Computed values

When orthorhombic In2SeS (space group Pmn21, No. 31) (periodic 2/2 multilayer) is calculated with r2SCAN, the mean distance from Se to its 3 nearest neighbours is 2.663 Å.

We ran HSE06 on orthorhombic CsAuHgTeSe (space group Pmma, No. 51) (periodic 2/2 multilayer) and found that its mean distance from Se to its 3 nearest neighbours is 2.633 Å.

We ran r2SCAN on monoclinic Zn2VSe2S2 (space group C2, No. 5) (periodic 1/1 multilayer) and found that its mean distance from Se to its 3 nearest neighbours is 2.416 Å and its mean distance from S to its 3 nearest neighbours is 2.303 Å.